{"formula": "Ga4Al3P3As4", "sg": "Imm2", "xc": "SevenNet-0 (machine-learned potential)", "polycrystalline shear modulus in the Voigt-Reuss-Hill approximation [GPa]": 31.67, "E_Hill [GPa]": 82.64, "VRH Poisson's ratio": 0.305, "calculated Vickers hardness (empirical relation) [GPa]": 4.782, "speed of sound (longitudinal, polycrystalline) [km s⁻¹]": 5.316, "v_t (polycrystal) [km s⁻¹]": 2.817}
{"formula": "AlHgY2", "sg": "No. 123", "xc": "PET-OMat-S (machine-learned potential)", "polycrystalline shear modulus in the Voigt-Reuss-Hill approximation [GPa]": 31.60, "E_Hill [GPa]": 81.23, "elastic stiffness constant C11 [GPa]": 83.26, "elastic stiffness constant C12 [GPa]": 51.31, "elastic stiffness constant C13 [GPa]": 53.09, "elastic stiffness constant C33 [GPa]": 86.02}
{"formula": "SnCs2Cl5Br", "sg": "No. 107", "case": "on the lattice of Cs2GeCl5Br", "xc": "GGA-PBEsol", "polycrystalline shear modulus in the Voigt-Reuss-Hill approximation [GPa]": 7.76, "E_Hill [GPa]": 19.86, "elastic stiffness constant C11 [GPa]": 25.88, "elastic stiffness constant C12 [GPa]": 7.45, "elastic stiffness constant C13 [GPa]": 11.74}
{"formula": "Ni9AuBi2", "sg": "P4/mmm", "xc": "SevenNet-l3i5 (machine-learned potential)", "polycrystalline shear modulus in the Voigt-Reuss-Hill approximation [GPa]": 51.59, "E_Hill [GPa]": 139.7, "elastic stiffness constant C11 [GPa]": 213.8, "elastic stiffness constant C12 [GPa]": 131.0, "elastic stiffness constant C13 [GPa]": 132.3, "elastic stiffness constant C33 [GPa]": 211.0}
{"formula": "CHP5O3", "sg": "No. 9", "xc": "rVV10", "polycrystalline shear modulus in the Voigt-Reuss-Hill approximation [GPa]": 15.88, "E_Hill [GPa]": 41.37, "VRH Poisson's ratio": 0.302}
{"formula": "CuCo5Ni2", "sg": "No. 65", "xc": "PET-OMat-S (machine-learned potential)", "polycrystalline shear modulus in the Voigt-Reuss-Hill approximation [GPa]": 86.35, "E_Hill [GPa]": 224.4, "VRH Poisson's ratio": 0.299, "speed of sound (longitudinal, polycrystalline) [km s⁻¹]": 5.782, "v_t (polycrystal) [km s⁻¹]": 3.095, "elastic-constant Debye temperature T_D [K]": 463.4}
{"formula": "ScCdSbS", "sg": "No. 160", "case": "on the lattice of CdInSbS", "xc": "GGA-PBEsol", "polycrystalline shear modulus in the Voigt-Reuss-Hill approximation [GPa]": 7.99, "E_Hill [GPa]": 22.52, "elastic stiffness constant C11 [GPa]": 49.42, "elastic stiffness constant C12 [GPa]": 30.60, "elastic stiffness constant C13 [GPa]": 37.44}
{"formula": "WMnZr10", "sg": "No. 2", "xc": "PET-OMat-S (machine-learned potential)", "polycrystalline shear modulus in the Voigt-Reuss-Hill approximation [GPa]": 27.15, "E_Hill [GPa]": 74.08, "VRH Poisson's ratio": 0.364, "speed of sound (longitudinal, polycrystalline) [km s⁻¹]": 4.137, "v_t (polycrystal) [km s⁻¹]": 1.911, "elastic-constant Debye temperature T_D [K]": 230.8}